Calculated properties

At the revPBE+D3 level, the (110) surface of AlSb (F-43m) (13.1 Å film) (remark: doubtful: it includes the strain energy of another functional's geometry) shows a surface energy of 0.74 J/m2.
At the DFT (PBEsol) level, a (0 1 0) slab of TiNiGe (Pnma) (3.7 Å film) shows a work function of 4.50 eV.